First-principles data

hydrogenated amorphous SiCN with 39 atomic percent hydrogen (simulated as Si36N22C28H54), reaction Si-CH3 + HF → Si-F + CH4 of one molecule with one Si-CH3 bond, at one 1.87 Å bond picked as typical, with the attacked Si bonded to 2 N and 2 C, and the leaving C to 3 H and 1 Si at angles of 107°, 111° and 115° to the bond by r²SCAN on r²SCAN+rVV10 geometries (remark: not checked against measurements; the glass is a bond-switching model) -> energy of the molecule beside the bond before it reacts (relative to the free gas and the empty glass) 0.44 eV
silicon-rich a-SiN:H ([H] = 13 at.%, cell composition Si52N56H16), reaction Si-N + H2O → Si-OH + H-N of one molecule with one Si-N bond, at one 1.75 Å bond picked for a low transition state, with the attacked Si bonded to 3 N and 1 Si, and the leaving N to 1 H and 2 Si at angles of 109° and 123° to the bond by r²SCAN+rVV10 (remark: not checked against measurements; the glass is a bond-switching model) -> energy of the molecule beside the bond before it reacts (relative to the free gas and the empty glass) -0.58 eV
densified a-SiO2, reaction Si-O + HF → Si-F + H-O of one molecule with one Si-O bond, at one 1.65 Å bond picked for a low transition state, with the attacked Si bonded to 4 O, and the leaving O to 2 Si at an angle of 124° to the bond by r²SCAN on r²SCAN+rVV10 geometries (remark: not checked against measurements; the glass is a bond-switching model) -> energy of the molecule beside the bond before it reacts (relative to the free gas and the empty glass) 0.08 eV
porous organosilicate glass (SiCOH) with two methyl groups to three Si (modelled as Si27C18O45H54), reaction Si-CH3 + NH3 → Si-NH2 + CH4 of one molecule with one Si-CH3 bond, at one 1.84 Å bond picked as typical, with the attacked Si bonded to 3 O and 1 C, and the leaving C to 3 H and 1 Si at angles of 109°, 111° and 112° to the bond by rev-vdW-DF2 on r²SCAN+rVV10 geometries (remark: not checked against measurements; the glass is a bond-switching model) -> energy of the molecule beside the bond before it reacts (relative to the free gas and the empty glass) -0.36 eV
amorphous SiOCN network in which 11% of the atoms are hydrogen (simulation cell Si40O40N18C10H14), reaction Si-C + HF → Si-F + H-C of one molecule with one Si-C bond, at one 1.88 Å bond picked as typical, with the attacked Si bonded to 2 O, 1 N and 1 C, and the leaving C to 2 H and 2 Si at angles of 106°, 106° and 129° to the bond by r²SCAN+rVV10 (remark: not checked against measurements; the glass is a bond-switching model) -> energy of the molecule beside the bond before it reacts (relative to the free gas and the empty glass) -0.43 eV
hydrogenated amorphous silicon carbide (a-SiC:H, 42 at.% H, Si40C44H60 cell), reaction Si-C + NH3 → Si-NH2 + H-C of one molecule with one Si-C bond, at one 1.91 Å bond picked for a low transition state and for a low product, with the attacked Si bonded to 1 H and 3 C, and the leaving C to 1 H and 3 Si at angles of 101°, 103° and 131° to the bond by rev-vdW-DF2 on r²SCAN+rVV10 geometries (remark: not checked against measurements; the glass is a bond-switching model) -> energy of the molecule beside the bond before it reacts (relative to the free gas and the empty glass) 0.15 eV
hydrogenated amorphous silicon, with 10% H (modelled as H12Si108), reaction Si-H + H2 → Si-H + H2 of one molecule with one Si-H bond, at one 1.49 Å bond picked as typical, with the attacked Si bonded to 1 H and 3 Si, and the leaving H to 1 Si by r²SCAN+rVV10 (remark: not checked against measurements; a learned potential made the glass; some cells of the glass have a lower form) -> energy of the molecule beside the bond before it reacts (relative to the free gas and the empty glass) 0.22 eV
BPSG with an atomic ratio B:P:Si = 3:2:14 (modeled as Si28B6P4O75), reaction P=O + NH3 → P(NH2)-OH of one molecule with one P=O bond, at one 1.45 Å bond picked for a low transition state, with the attacked P bonded to O at 1.45, O at 1.56, O at 1.57 and O at 1.58 Å, and the double bond's O to P at 1.45 Å, the 1st of 2 such by PBE0-D3(BJ) on r²SCAN+rVV10 geometries (remark: not checked against measurements; the glass is a bond-switching model) -> energy of the molecule beside the bond before it reacts (relative to the free gas and the empty glass) -0.51 eV
amorphous Al2O3, reaction Al-O + H2S → Al-SH + H-O of one molecule with one Al-O bond, at one 1.77 Å bond picked for a low transition state, with the attacked Al bonded to 4 O, and the leaving O to 3 Al at angles of 91° and 138° to the bond by r²SCAN on r²SCAN+rVV10 geometries (remark: not checked against measurements; a learned potential made the glass; the search is unsure in glasses with a metal) -> energy of the molecule beside the bond before it reacts (relative to the free gas and the empty glass) 0.90 eV
amorphous SiO2 (OH/Si = 1/6, modeled as Si36O75H6), reaction Si-O + HCl → Si-Cl + H-O of one molecule with one Si-O bond, at one 1.61 Å bond picked for a low product, with the attacked Si bonded to 4 O, and the leaving O to 2 Si at an angle of 141° to the bond by PBE0-D3(BJ) on r²SCAN+rVV10 geometries (remark: not checked against measurements; the glass is a bond-switching model) -> energy of the molecule beside the bond before it reacts (relative to the free gas and the empty glass) -0.19 eV
a-Si2N2O, reaction Si-N + H2O → Si-OH + H-N of one molecule with one Si-N bond, at one 1.87 Å bond picked for a low product, with the attacked Si bonded to 1 O and 3 N, and the leaving N to 3 Si at angles of 89° and 153° to the bond by PBE0-D3(BJ) on r²SCAN+rVV10 geometries (remark: not checked against measurements; a learned potential made the glass) -> energy of the molecule beside the bond before it reacts (relative to the free gas and the empty glass) -0.44 eV
amorphous SiN:H containing 20 at.% hydrogen (modeled as Si44N62H26), reaction Si-H + H2 → Si-H + H2 of one molecule with one Si-H bond, at one 1.48 Å bond picked as typical, with the attacked Si bonded to 1 H and 3 N, and the leaving H to 1 Si by r²SCAN on r²SCAN+rVV10 geometries (remark: not checked against measurements; the glass is a bond-switching model) -> energy of the molecule beside the bond before it reacts (relative to the free gas and the empty glass) 0.06 eV